DFT results

formula; symmetry; system; method; remark; result
quartz (silica); P3_221; vacant O site next to substitutional As on the Si site (Va_O–As_Si), spin magnetic moments of 0 and 1 μB in charge states +1 and 0, respectively, metastable in charge state 0; HSE06 hybrid DFT; "one vibration describes it poorly; such values missed their lab check"; "Huang Rhys factor (charge +1, from the geometry of charge 0) 81; effective phonon energy (charge +1, along the +1/0 configuration coordinate) 33 meV; effective phonon energy (charge 0, along the +1/0 configuration coordinate) 18 meV; emission width at 0 K (hole capture at charge 0) 0.54 eV"
baddeleyite-type hafnium oxide; -; substitutional Ni on the Hf site (Ni_Hf), total magnetic moment 2 μB for q = -2 and 1 μB for q = -3; r2SCAN meta-GGA; "one vibration describes it poorly; such values missed their lab check"; "Huang Rhys factor (charge -2, from the geometry of charge -3) 59; effective phonon energy (charge -2, along the -2/-3 configuration coordinate) 24 meV; effective phonon energy (charge -3, along the -2/-3 configuration coordinate) 18 meV"
β-silicon nitride; -; H interstitial next to substitutional B on the Si site (H_i–B_Si), spin magnetic moments of 0 and 1 μB in charge states 0 and -1, respectively, metastable in charge state -1; HSE06 hybrid DFT; "it has rearranged away from the named sites; one charge is never the lowest (negative U); one vibration describes it poorly; from an extrapolated curve; such values missed their lab check"; Huang Rhys factor (charge -1, from the geometry of charge 0) 9.5